## Ba2FeNbO6 (P4/mmm), (001)-plane biaxial strain: +1.5%
PBE results
remark: not the ground state
N(E) within ~0.2 eV of EF: 0.221 states/eV per atom
spin polarization near EF: -45.90 %
max. atomic spin moment ms: 3.653 Bohr magnetons
strain energy Es: 4.997 meV/atom
mean in-plane stress σ∥ (positive = tensile): 3.870 GPa

## CuGe2 (I4/mmm)
PBE results
N(E) within ~0.2 eV of EF: 0.402 states/eV per atom
average band velocity magnitude at EF: 9.596 10⁵ m/s

## WP (P-6m2)
PBE results
N(E) within ~0.2 eV of EF: 0.391 states/eV per atom
average band velocity magnitude at EF: 6.704 10⁵ m/s

## Hf3TiAl2C2 (P3m1)
PBEsol results
N(E) within ~0.2 eV of EF: 0.319 states/eV per atom

## C15 CaPd2
AM05 results
N(E) within ~0.2 eV of EF: 0.584 states/eV per atom

## PdPtNi2Si4 (Pm), under uniaxial strain of +1.5% in the [010] direction
LDA+SOC results
N(E) within ~0.2 eV of EF: 0.262 states/eV per atom

## 3R-TaS2
PBE+D3(BJ) results
N(E) within ~0.2 eV of EF: 0.729 states/eV per atom
average band velocity magnitude at EF: 2.785 10⁵ m/s

## TiTaRuCu (F-43m), (001)-plane biaxial strain: -1.6%
PBE results
N(E) within ~0.2 eV of EF: 0.812 states/eV per atom
average band velocity magnitude at EF: 2.549 10⁵ m/s
strain energy Es: 0.970 meV/atom
mean in-plane stress σ∥ (positive = tensile): -0.441 GPa